Computed values

Compound & Symmetry & Case & Method & Remark & Result \\
\hline
monoclinic Li3BN2 & No. 14 & silicon-on-boron substitution (SiB) & r2SCAN with HSE06 band edges & - & number of singly occupied orbitals in the +1 charge state 0.00; number of singly occupied orbitals in the -1 charge state 0.00; number of singly occupied orbitals in the -2 charge state 1 \\
tetragonal ordered GaSb0.75As0.25 & No. 121 & gallium vacancy (VGa) & r2SCAN+rVV10 with HSE06 band edges & further charges may be stable & number of singly occupied orbitals in the +1 charge state 0.00; number of singly occupied orbitals in the -1 charge state 0.00; number of singly occupied orbitals in the -2 charge state 1; number of singly occupied orbitals in the -3 charge state 0.00 \\
V2O5 & Pnma & Ce on V's site, site 4c at 0.07 0.25 0.11 & r2SCAN+rVV10 with HSE06 band edges & - & number of singly occupied orbitals in the +1 charge state 0.00; number of singly occupied orbitals in the 0 charge state 1; number of singly occupied orbitals in the -1 charge state 0.00 \\
orthorhombic Bi2SiO5 & No. 36 & silicon vacancy (VSi) & r2SCAN with HSE06 band edges & - & number of singly occupied orbitals in the -2 charge state 0.00; number of singly occupied orbitals in the -4 charge state 0.00 \\
monoclinic LaSbO4 & No. 14 & europium-on-lanthanum substitution (EuLa) & r2SCAN with HSE06 band edges & - & number of singly occupied orbitals in the +1 charge state 5; number of singly occupied orbitals in the 0 charge state 6; number of singly occupied orbitals in the -1 charge state 7 \\
lithiowodginite (Ta3LiO8) & - & oxygen self-interstitial (O(i)) & r2SCAN with HSE06 band edges & - & number of singly occupied orbitals in the +4 charge state 0.00; number of singly occupied orbitals in the +3 charge state 1; number of singly occupied orbitals in the +2 charge state 0.00; number of singly occupied orbitals in the +1 charge state 1; number of singly occupied orbitals in the 0 charge state 0.00; number of singly occupied orbitals in the -2 charge state 0.00 \\
rhombohedral SrLi4P2 & No. 166 & phosphorus self-interstitial (P(i)) & r2SCAN with HSE06 band edges & further charges may be stable & number of singly occupied orbitals in the +3 charge state 0.00; number of singly occupied orbitals in the +2 charge state 1; number of singly occupied orbitals in the 0 charge state 1; number of singly occupied orbitals in the -1 charge state 0.00 \\
Ti2FePtSb2 & I-42d & Ti vacancy & r2SCAN with HSE06 band edges & further charges may be stable & number of singly occupied orbitals in the +1 charge state 3; number of singly occupied orbitals in the 0 charge state 4; number of singly occupied orbitals in the -2 charge state 2; number of singly occupied orbitals in the -3 charge state 1; number of singly occupied orbitals in the -4 charge state 0.00 \\